Calculated properties

* CrNb₂S₆ (C2/m): r²SCAN+rVV10 highest phonon frequency 410 cm-1, mean phonon frequency 235 cm-1, Debye temperature of the mean phonon frequency 451 K, widest phonon gap 0 cm-1, zero point energy 43.7 meV/atom, isochoric specific heat at 298 K 0.462 J/(g K)
* Zn3SeS2 (Cc): DFT-r2SCAN (remark: signs depend on the cell's orientation) piezoelectric stress coefficient (e11) 0.07 C/m², piezoelectric stress coefficient (e12) -0.07 C/m², piezoelectric stress coefficient (e13) 0.00 C/m², piezoelectric stress coefficient (e15) 0.04 C/m², piezoelectric stress coefficient (e24) 0.05 C/m², piezoelectric stress coefficient (e26) -0.07 C/m²
* KBi₂CuS₄ (Cmc2₁): DFT-r2SCAN mean longitudinal polar phonon 26 meV
* ramsdellite TiO₂ (Pnma), free holes: r²SCAN with spin–orbit coupling Seebeck coefficient at 300 K (doping 1e+18 per cm³) 628 μV/K, Seebeck coefficient at 300 K (doping 1e+19 per cm³) 430 μV/K, Seebeck coefficient at 300 K (doping 1e+20 per cm³) 237 μV/K, Seebeck coefficient at 300 K (doping 1e+21 per cm³) 92 μV/K